Computed values

- gas-phase reaction HfCp2Cl2 + Si(OH)2(OSiH3)2 → Hf(OSi(OH)(OSiH3)2)CpCl2 + CpH, second reactant: a molecular model of a geminal silanol; surface modeled: silica: transition-state theory with Eckart tunneling on ωB97M-V//ωB97X-D3(BJ) (remark: not checked against measurements) log10 per-collision reaction probability (HPL, 100 °C) -13.4, log10 per-collision reaction probability (HPL, 200 °C) -12.4, log10 per-collision reaction probability (HPL, 300 °C) -11.7, log10 per-collision reaction probability (HPL, 400 °C) -11.1
- unsupported 6-cation-layer HfO2 (001) slab cleaved from the tetragonal P42/nmc phase, indexed on a 3.6 × 3.6 × 5.2 Å cell, with 1 × (O replaced by 2 F) on each face per 25 Å² cell: r2SCAN+rVV10 (remark: not checked against measurements; the film left that phase as it relaxed, and what it became depends on the search; the k-mesh can miss a band edge) average ionization potential of the two surfaces 8.27 eV, mean electron affinity of the two faces 3.29 eV, computed electronic band gap (counting any surface states) 4.97 eV
- bond-breaking step that turns adsorbed CH2CC into adsorbed CHCC plus hydrogen adatom on Co/Si-terminated CoSi(100): rev-vdW-DF2 (remark: this method missed its lab check) transition-state energy relative to the adsorbed reactant 0.79 eV
- AlN (wurtzite), In content 8.33% and Y content 8.33% of cation sites, stress-free, one quasi-random Al40In4Y4N48 cell: r2SCAN+rVV10 (remark: this method missed its lab check) electromechanical coupling coefficient k_t² 7.4 %
- hexagonal GaN, Ti_i, charge +1, spin 3/2, about C3v symmetry, nucleus: Ti with 6 N at 2.18 to 2.38 Å and 6 Ga at 2.34 to 2.56 Å, part of the defect and with the most spin: PBEsol on HSE06 geometries (remark: the ground state is unsure) N↑ − N↓ in the atom's Voronoi cell 1.643 electrons
- AlN (wurtzite), Mg content 16.7% and Zr content 16.7% of cation sites, stress-free, one quasi-random Al32Mg8Zr8N48 cell: PBEsol ε⊥(0) relative to c at fixed strain 10.05, static dielectric constant along c at fixed strain 13.75
- perovskite-type SrTiO3, (111) film at -3% biaxial strain, space group C2/m, pseudocubic axes a ≤ b ≤ c, single domain at 0 K and fixed strain: r2SCAN+rVV10 with PBEsol's Born charges and ε∞ (remark: this method missed its lab check; functionals disagree over twofold along one direction; omits the quantum motion that keeps real SrTiO3 non-polar) orientationally averaged static dielectric constant 194, static out-of-plane permittivity 307, static dielectric tensor component εaa 191, εb(0) 196, static dielectric constant along c 196
- bare molybdenum(110), reaction MoO2Cl2 → MoO2Cl2* (between the inhibitors) at a full inhibitor layer of trimethoxy(propyl)silane (bound by Si(nPr)(OMe)3 → SiC5H13O2* + CH2O* + ½ H2; 2.0 per nm²), 1.54 nm² cell: r2SCAN+rVV10 (remark: not checked against measurements; the adsorbed precursor is ionized, so this holds only at about one per cell; the top may be a constrained point on the way into the layer) ETS − EIS, with the adsorbed state as initial state (IS) 0.04 eV
- Cl2 on Si(111) terminated by one H atom per surface Si atom, coverage 0.87 per nm², intact: r2SCAN+rVV10 (remark: at best metastable, as a reacted form is lower in r2SCAN+rVV10) closest nonbonded contact between adsorbate Cl and surface H 2.14 Å, largest change in Cl-Cl bond length on adsorption 0.046 Å
- GaN (wurtzite), Li content 8.33% and Nb content 8.33% of cation sites, stress-free, one quasi-random Ga40Li4Nb4N48 cell: r2SCAN+rVV10 mean net Bader charge of Ga 1.66 e, mean net Bader charge of Li 0.88 e, mean net Bader charge of Nb 2.37 e, mean net Bader charge of N -1.65 e
- one O dopant at a first-layer Rh lattice site of the Rh(110) slab, O relaxes off the site: rev-vdW-DF2 (remark: this method missed its lab check on pure metals) E_sub (O from H2O(g) − H2(g), Rh to Rh(s)) 1.12 eV, energy change on moving the impurity to this site from an equivalent site 5.2 Å below the surface -2.35 eV
- hydroxylated monoclinic ZrO2(-111) with 4.5 bridging OH nm⁻², reaction C6H11* + H2 → C6H12 + H* at a full inhibitor layer of 3-hexyne (bound by hexyne + H* → C6H11*; 3.0 per nm²), 1.33 nm² cell: optB88-vdW//r2SCAN+rVV10 (remark: r2SCAN+rVV10 missed its lab check on layers' densities and losses; the adsorbed and transition states count from slightly different forms of the surface; the reference surface relaxed to a lower form) ETS − EIS, with the adsorbed state as initial state (IS) 2.68 eV
- wurtzite BeO (P63mc, #186), V_Be, charge -2, no free-carrier scattering, 1e20 defects/cm³, averaged over directions: r2SCAN + T-matrix and Boltzmann transport (remark: this method missed its lab check on dopants that give free carriers; the defect's scattering is probably a little low; a lower structure may have been missed; this charge state may not be the stable one) κph at 300 K for a 20 nm phonon-boundary scattering length 41.6 W/(m K), κph at 300 K for a 100 nm phonon-boundary scattering length 86.7 W/(m K), κph at 300 K for a 1000 nm phonon-boundary scattering length 140 W/(m K)
- H_i in a-In-Ga-Zn-O (In:Ga:Zn = 1:2:1), 171-atom sample no. 3: HSE06 (relaxed in HSE06) + transition-state theory with r2SCAN prefactors (remark: a learned potential made the glass; the activation energy is too high, to judge by measurements) activation energy of the defect's diffusivity at charge +1, 100 to 400 °C 1.27 eV, log10 of the diffusion pre-exponential factor D0 in cm²/s, charge state +1, 100 to 400 °C -1.0
- gas-phase dissociative ionization e⁻ + AlMe2(nPr) → AlMe(nPr) + CH3⁺ + 2 e⁻: PBE0-D3(BJ)//ωB97X-D3(BJ) (remark: not checked against measurements) 0 K thermochemical limit for the reaction 13.38 eV
- thermal atomic layer deposition of iridium on Ir(111) from iridium acetylacetonate (Ir(acac)3) and Zn(C2H5)2, doses: 10 Pa for 2 s then 100 Pa for 10 s, with 5 s purges, acac: acetylacetonate: a mean-field microkinetic model on r2SCAN+rVV10//rev-vdW-DF2 (worse than guessing on published processes) (remark: this model missed its lab check; the model has no sink for the precursor's carbon, so any that stays limits growth; the cycles deposit an excess of the co-reactant's metal, with solid C favoured; the co-reactant alone keeps depositing its own metal; the outcome rests on a by-product's vapour pressure, which is very unsure) net per-cycle Ir growth at 200 °C 0.00 atoms/nm², net per-cycle Ir growth at 300 °C 0.00 atoms/nm², net per-cycle Ir growth at 400 °C 0.00 atoms/nm²
- α-quartz SiO2, Te_O, net spin 1 μB at charge +1 and 0 μB at charge 0: r²SCAN (remark: such energies were too low in their lab check) photon energy of vertical emission on electron capture at charge +1, if radiative 3.62 eV, vertical photoionization energy for electron emission from charge state 0 5.44 eV, vertical optical emission energy, defect to valence band, charge 0 before capture 1.17 eV, vertical absorption energy for exciting a valence band electron to the defect at charge +1 2.99 eV
- a-InGaZnO4 (low density, 5.53 g/cc), O atom (bonded to 4 In; 3.02 Å from the defect) at an O vacancy holding two H (charge +2; as one H on metal and a hydroxyl; the missing O was bonded to 2 In, 1 Ga and 1 Zn; nearest metals Ga at 1.7 Å, Zn at 2.0 Å, In at 2.6 Å, In at 2.9 Å and Ga at 3.1 Å): HSE06 on r2SCAN geometries (remark: such values missed their lab check; a learned potential made the glass) C_Q(¹⁷O) 3.11 MHz
- AlN, layered hexagonal, buckling suppressed by constraint, B dopant on 16.7% of cation sites, stress-free, one quasi-random Al40B8N48 cell: PBEsol (remark: not checked against measurements) a lattice parameter 3.134 Å, unit-cell dimension along the c axis 4.482 Å
- H loss from CHCHC* to give CCHC* and H* on the Si-terminated (210) facet of TiSi (axis convention b < c < a): r2SCAN+rVV10//rev-vdW-DF2 (remark: not checked against measurements) reaction energy for separately adsorbed reactants and products 0.54 eV
- initially bare NiSi(010), in the setting Pnma, whose b is the shortest axis, after adsorbing 7.1 H per nm², 1.13 nm² cell: r2SCAN+rVV10 (remark: a rebuilt layer, which a real surface needn't reach; from a provisional projection; the starting surface has a lower form) pre-modification mean ICOHP of intact back-bonds to Ni and Si at surface Si sites that receive 1 added H -2.22 eV, ICOHP_avg of unbroken back bonds to Ni and Si (modified surface, surface Si bonded to 1 added H) -2.26 eV
- 4-atom Cu cluster on TiN(111), with a full layer of O in the places of the next N, and H on one O in three, lowest flat-lying form: r2SCAN+rVV10 (remark: an idealized termination; the flat form isn't level) shortest Cu-Cu distance in the cluster 2.36 Å, nearest-neighbor distance to a surface H atom 1.90 Å, cluster net charge from Bader analysis 0.57 e, μ_spin(cluster), Hirshfeld 0.0 Bohr magnetons, E_adh, frozen free-cluster reference (positive = bound) 2.72 eV
- 2H-MoTe2, H_Te, with the pure elements as reservoirs: r2SCAN+rVV10 with HSE06 band edges (remark: not checked against measurements) defect formation energy with EF halfway between the VBM and CBM 2.18 eV, thermodynamically stable charge state at EF = E_VBM + Eg/2 0.00 e
- amorphous In-Zn mixed oxide with a molar In-to-Zn ratio of 1:3, O atom (neighbours Zn at 1.91 Å (which has 3 O), Zn at 1.97 Å (4 O), Zn at 1.99 Å (4 O), In at 2.42 Å (6 O); 2.49 Å from the defect) at an O vacancy holding two H (charge +1; as two H on metals; the missing O was bonded to 2 In and 2 Zn; nearest metals Zn at 1.8 Å, Zn at 2.4 Å, In at 2.5 Å, In at 2.6 Å and Zn at 2.7 Å): HSE06 on r2SCAN geometries (remark: a learned potential made the glass; the structure isn't a minimum in HSE06; this form is never the stable one in HSE06) ¹⁷O Fermi contact term -22.9 MHz, smallest-magnitude principal component of the oxygen-17 hyperfine interaction 4.7 MHz, principal ¹⁷O hyperfine coupling constant of intermediate magnitude 4.9 MHz, principal ¹⁷O hyperfine coupling constant of largest magnitude -78.4 MHz
- amorphous mixed oxide of indium, gallium and zinc in the atomic proportions 2:3:1, O atom (of a hydroxyl; neighbours Ga at 2.02 Å (which has 5 O), Ga at 2.06 Å (5 O), Zn at 2.06 Å (5 O); H at 0.985 Å; 0.98 Å from the defect) at interstitial H (charge +1; as a hydroxyl; nearest metals Ga at 2.6 Å, Zn at 2.6 Å, Ga at 2.6 Å, Ga at 2.9 Å and Ga at 3.3 Å): r²SCAN (remark: such values missed their lab check; a learned potential made the glass) C_Q(¹⁷O) -5.54 MHz, asymmetry parameter η of the electric field gradient tensor 0.29
- transition state for the gas-phase ligand-exchange reaction NbBr5 + SiH2Cl2 → NbBr4Cl + SiH2BrCl, singlet path: ωB97X-D3(BJ) unsigned imaginary frequency νi 144 cm-1, Hirshfeld fragment charge (first reactant) 0.07 e
- fluorinated w-ZnO(10-10) (11.9 F/nm²), reaction Zn* + 2 F* + HBr(g) → Zn vacancy + ZnFBr(g) + HF(g) at a top Zn atom (originally bonded to 4 F and 1 O), 1.34 nm² cell: rev-vdW-DF2//r2SCAN+rVV10 (remark: r2SCAN+rVV10 missed its lab check on which materials etch; the surface is metastable, as it has a lower form) overall energy of reaction per atom etched 1.43 eV
- Be + Rb system (two neutral atoms in free space), lowest electronic state found: scalar-relativistic r2SCAN HOMO energy at 1.4 Å -2.87 eV, HOMO energy at 1.5 Å -2.87 eV, HOMO energy at 1.6 Å -2.85 eV, HOMO energy at 1.8 Å -2.76 eV, HOMO energy at 2 Å -2.62 eV, HOMO energy at 2.2 Å -2.32 eV
- aqueous conversion of [NbO(C2H6O7P2)(OH)(H2O)2] (octahedral, singlet, ligand bound by 2 phosphoryl O, protonated at alcohol O and phosphoryl O ×2) to [Nb(C2H6O7P2)(OH)3(H2O)] (octahedral, singlet, ligand bound by 2 phosphoryl O, protonated at alcohol O and phosphoryl O ×2), balanced by liquid water; ligand, in any protonation state: 1-hydroxyethane-1,1-diphosphonate: ωB97M-V/SMD//B3LYP-D4 with 12 explicit outer waters and a learned potential's vibrations (remark: not checked against measurements; unsure by about 10 kJ/mol; a species often fell apart among outer waters) ΔG° at 25 °C 15.0 kJ/mol
- Sn in place of Ga with additional F near the interface of amorphous SiO2 atop amorphous InGaZnO4 in model 2, 6.3 Å into the amorphous InGaZnO4 from interface 1: HSE06 (remark: one site in one model) net spin magnetic moment in charge state 0 0.00 Bohr magnetons
- HCHO(ads) on bare α-phase Al2O3(0001), coverage 0.73 per nm², intact: ωB97M-V//r2SCAN+rVV10 binding energy to the surface (negative if bound) -1.63 eV
- gas-phase reaction ZnMe(OEt) → ZnMe(OH) + C2H4: ωB97M-V//PBE0-D3(BJ) (remark: not checked against measurements) heat of reaction at 298 K (ΔH, negative if exothermic) 47.6 kJ/mol, reaction free energy at 298 K and 1 bar 4 kJ/mol, reaction free energy at 500 K and 1 bar -28 kJ/mol, reaction free energy at 700 K and 1 bar -60 kJ/mol